Calculated properties

Formula	Space group	System	Method	Remark	Result
amorphous indium gallium zinc oxide with an atomic ratio of In:Ga:Zn = 2:3:1	-	H atom (neighbours Ga at 1.63 Å (which has 4 O), Ga at 2.00 Å (5 O); nearest O at 2.41 and 2.53 Å) at an O vacancy holding one H (charge 0; as H on metal; the missing O was bonded to 2 In and 2 Ga; nearest metals In at 1.7 Å, Zn at 1.8 Å, Ga at 2.2 Å, Ga at 3.2 Å and Ga at 3.6 Å)	DFT-r2SCAN	a learned potential made the glass; it may ionize in a larger cell; this form is never the stable one in HSE06	s-projected atomic spin population (PAW sphere) 0.008 electrons
layered hexagonal phase of GaN containing magnesium at 25% and zirconium at 25% of the cation sites, constrained to stay flat	-	zero stress, one Ga$_{24}$Mg$_{12}$Zr$_{12}$N$_{48}$ special quasirandom structure (SQS)	r2SCAN+rVV10	-	V/N$_{cation}$ 24.23 Å3; c/a lattice parameter ratio 1.301
BN	F-43m	Si on B's site next to a vacancy of N, charge +2, atom: N with 3 B at 1.56 to 1.59 Å and 1 Si at 1.74 Å, 1.7 Å from the defect	r2SCAN ΔSCF	such values missed their lab check	N 1s core-level shift relative to the perfect crystal 1.25 eV; initial-state term of ΔE$_B$(N 1s) (defective minus perfect crystal) 1.36 eV; final-state term of the N 1s CLS (referenced to the defect-free bulk) -0.11 eV
amorphous gallium-zinc oxide (2:1 Ga:Zn)	-	Ga atom (with a share of the trapped electrons; neighbours O at 1.88, 1.90 and 1.95 Å; nearest metal Ga at 2.40 Å; 2.98 Å from the defect) at an O vacancy holding one H (charge -1; as H on metal; the missing O was bonded to 3 Ga; nearest metals Ga at 1.9 Å, Ga at 1.9 Å, Ga at 2.3 Å, Zn at 3.2 Å and Ga at 3.3 Å)	HSE06 ΔSCF on r2SCAN geometries	not checked against measurements; a learned potential made the glass; metals trap two of the electrons, and in HSE06 such forms are almost never as stable as charge +1; without the cell's charged background, about 0.2 eV higher per unit of positive charge	Ga 2p binding energy relative to the average for gallium in the defect-free film -0.61 eV
low-density amorphous structure of InGaZnO$_4$ at 5.24 grams per cubic centimetre	-	In atom (bonded to 5 O at 2.09 to 2.17 Å), pristine, quenched model 2	r2SCAN with semicore states	such values missed their lab check, which had only other elements; a learned potential made the glass	C_Q(¹¹⁵In) 117 MHz
amorphous indium-zinc oxide (1:1 In:Zn)	-	Zn atom (neighbours O at 1.89, 1.93 and 1.99 Å; H at 1.66 Å; nearest metal Zn at 2.95 Å; 1.66 Å from the defect) at interstitial H (charge -1; as H on metal; nearest metals Zn at 1.7 Å, In at 1.9 Å, Zn at 2.5 Å, Zn at 3.2 Å and In at 3.3 Å)	r2SCAN ΔSCF	not checked against measurements; a learned potential made the glass; usually not the lowest form at this charge; without the cell's charged background, about 0.2 eV higher per unit of positive charge	Zn 2p binding energy relative to the average for zinc in the defect-free film -0.24 eV
dipolar dissociation (DD) channel e⁻ + Sb(CF$_3$)Cl$_2$ → Cl⁻ + [Sb(CF$_3$)Cl]⁺ + e⁻ (gas phase)	-	-	CCSD(T)//ωB97X-D3(BJ)	not checked against measurements	0 K thermochemical threshold energy 8.52 eV
TiI₄ on the bare CoSi₂(111) surface, terminated by a complete Si-Co-Si trilayer	-	molecular adsorption, coverage 0.91 nm⁻²	rev-vdW-DF2	not checked against measurements; partly dissociated, with a bond stretched by over 18%; at best metastable, as a reacted form is lower in r2SCAN+rVV10	binding energy to the surface (negative if bound) -2.02 eV
gas-phase reaction MgI2 + NH3 → MgI(NH2) + HI	-	-	ωB97M(2)//PBE0-D3(BJ)	not checked against measurements	reaction enthalpy change, ΔH$_{rxn}$ (298 K) 137.9 kJ mol⁻¹
gaseous ReCl5	-	name: rhenium pentachloride	binary-encounter-Bethe (BEB) theory on Hartree-Fock orbitals with an ωB97M-V threshold	not checked against measurements; its ionization threshold is unsure; Hartree-Fock's electronic state may differ from DFT's	Maxwellian electron-impact ionization rate coefficient at T$_e$ = 2 eV 3.1e-16 m³/s; Maxwellian electron-impact ionization rate coefficient at T$_e$ = 3 eV 2.9e-15 m³/s; Maxwellian electron-impact ionization rate coefficient at T$_e$ = 5 eV 2.2e-14 m³/s; Maxwellian electron-impact ionization rate coefficient at T$_e$ = 10 eV 1.2e-13 m³/s
pristine Ir(111)	-	Ti atom (bonded to 4 F, and to Ir of the surface) of intact adsorbed TiF4, at a coverage of 0.98/nm²	r2SCAN on r2SCAN+rVV10 geometries	-	ground-state QTAIM charge of Ti 2.17 e; Q$_{Bader}$ of Ti (final state, incl. core-hole charge) 1.85 e; increase in the adsorbate's Bader electron population with the core hole (an overestimate of the charge transfer) 1.09
rock-salt niobium carbide	Fm$\bar{3}$m, cubic	-	optB88-vdW//rev-vdW-DF2	not checked against measurements	harmonic-level free energy change on formation from the elements at 200 °C -0.622 eV atom⁻¹; harmonic-level free energy change on formation from the elements at 300 °C -0.621 eV atom⁻¹; harmonic-level free energy change on formation from the elements at 400 °C -0.620 eV atom⁻¹
orthorhombic hafnium disilicide	Cmcm, orthorhombic	hop of a host Si atom into an adjacent Si vacancy, Si(4c) → Si(4c), d = 3.4 Å, jump vector (0, -0.2, -0.5) in units of a, b, c, shortest Si-Si distance 2.58 Å at the initial site and 2.39 Å at the final site, Si being the nearest neighbor at both	RPBE	not checked against measurements	migration energy E$_m$ 1.71 eV; reverse migration barrier 1.08 eV
gaseous RhBr2	-	name: rhodium dibromide	B2GP-PLYP-D3(BJ)//ωB97X-D3(BJ)	the doublet is spin-contaminated, so the true gap may differ much	electronic energy of the doublet relative to the quartet 0.34 eV
clean TiN(100) surface	-	reaction IiPr → C9H15N2* + H* (by C-H scission, on the surface's metal atoms; IiPr = 1,3-diisopropylimidazol-2-ylidene), 1.16 nm² supercell	r2SCAN+rVV10	-	d$_{TS}$(C–H) of the bond cleaved in the reaction 1.62 Å; lower bound on the imaginary frequency of the transition state 964 cm-1; zero-point energy difference between the transition state and the separated reactants -0.17 eV
reaction TeO(OH)(g) + e⁻ → Te(OH)(g) + O⁻(g)	-	-	CCSD(T)//ωB97X-D3(BJ)	not checked against measurements	0 K thermochemical threshold energy 2.46 eV
germanium-I	-	tantalum interstitial migration, path: the lowest for long-range travel, charge +2	DFT-r2SCAN	this method missed its lab check	migration barrier at a hydrostatic volumetric strain of -1.5% 1.413 eV; migration barrier at a hydrostatic volumetric strain of +1.5% 1.216 eV; activation energy for migration in the most favorable orientation, (001) biaxial strain of -2% 1.468 eV; activation energy for migration in the most favorable orientation, (001) biaxial strain of +2% 1.128 eV; lowest migration barrier over all orientations with uniaxial stress along [110] giving -1% strain 1.344 eV; lowest migration barrier over all orientations with uniaxial stress along [110] giving +1% strain 1.258 eV
gaseous SiHF2Cl⁻	-	doublet, anion of: chlorodifluorosilane	ωB97X-D3(BJ)	the ion is at best metastable	Hirshfeld spin on H 0.05; lowest Hirshfeld atomic spin density among the F atoms 0.03; maximum Hirshfeld net spin (α − β) at any one fluorine centre 0.09; Hirshfeld spin on Cl 0.17
splitting of a free MoClBr$_2$ molecule into neutral MoBr$_2$ and Cl fragments	-	-	ωB97M-V//ωB97X-D3(BJ)	not checked against measurements	bond strength (BDE, 0 K) 3.89 eV
rearranged form of fluorinated rutile TiO2(110), with terminal F and bridging F, after replacing 1.7 O per nm² by 2 F each	-	1.15 nm² surface cell	r2SCAN+rVV10	a rebuilt layer, which a real surface needn't reach; sensitive to the slab's thickness	average Bader charge, before surface modification, on surface Ti atoms that receive 1 added F 2.36 e; mean Bader charge of surface Ti bonded to 1 added F, after modification 2.39 e; average length of intact back bonds to F and O before modification, for surface Ti that bonds to 1 added F 1.934 Å; average intact back-bond distance to F and O on the modified surface, for surface Ti coordinated by 1 added F 1.930 Å
zinc-blende silicon carbide	-	selenium atom occupying a carbon lattice site (SeC), q = +1, 1 unpaired spin, without phonon-carrier scattering	PBEsol (partly with r2SCAN force constants) + T-matrix and Boltzmann transport	the same calculation in r2SCAN missed its lab check on dopants that give free carriers; the defect's scattering is probably a little low; leaves out scattering by the defect's spin or reorientation; may not be converged in the phonon mesh	n$_{defect}$ for a 10% reduction in κ$_L$ at 300 K 2.1e+18 cm⁻³; n$_{defect}$ for a 50% reduction in κ$_L$ at 300 K 5.4e+19 cm⁻³
Zn$_{0.67}$Mg$_{0.33}$O with 8.33% cation-site Be doping in the layered-hexagonal (h-BN-type) phase, layers held planar	-	zero stress, one Zn$_{28}$Mg$_{16}$Be$_4$O$_{48}$ special quasirandom structure (SQS)	r2SCAN+rVV10	-	V/N$_{cation}$ 21.57 Å3; c/a lattice parameter ratio 1.302
CH$_3$-terminated amorphous SiO$_2$ (4.1 Si-CH$_3$ nm⁻²)	-	Cl atom (in ClF, which has no bond to the surface; bonded to F) of reacted ClF3 (split into ClF (with no bond to the surface), CH3F (with CH3 from the slab, with no bond to the surface) and F (on Si)), at a coverage of 0.69/nm²	PBEsol ΔSCF on r2SCAN+rVV10 geometries	its lab check passed, but had no case like this; one small patch, and a learned potential made the glass; other products may be lower; less sure, as electrons probably drifted into a level that the hole pulls down; a charge-transfer final state, so the main line may lie higher	Cl 2p3/2 BE (vs. E$_{vac}$ of the adsorbate-free surface, one-point calibration to experiment) 206.35 eV
amorphous indium gallium zinc oxide with an atomic ratio of In:Ga:Zn = 10:1:1	-	O atom (bonded to 3 In and 1 Zn; 2.50 Å from the defect) at interstitial H (charge +1; as a hydroxyl; nearest metals In at 2.5 Å, In at 2.6 Å, In at 2.6 Å, In at 2.9 Å and In at 3.1 Å)	LAK on r2SCAN geometries	such values missed their lab check; a learned potential made the glass	nuclear quadrupole coupling constant C_Q of ¹⁷O 2.99 MHz